{"formula": "triclinic LiAg2(BF4)F2", "sg": "P1, No. 1", "xc": "r2SCAN", "r2SCAN-calculated gap in the absence of spin-orbit effects [eV]": 2.20}
{"formula": "monoclinic C7H14O6", "sg": "C2, No. 5", "xc": "r2SCAN", "r2SCAN-calculated gap in the absence of spin-orbit effects [eV]": 5.51}
{"formula": "monoclinic Li2B2Se5", "sg": "C2/c, No. 15", "xc": "r2SCAN", "r2SCAN-calculated gap in the absence of spin-orbit effects [eV]": 1.96}
{"formula": "AsF5", "sg": "P63/mmc", "xc": "r2SCAN", "r2SCAN-calculated gap in the absence of spin-orbit effects [eV]": 5.96}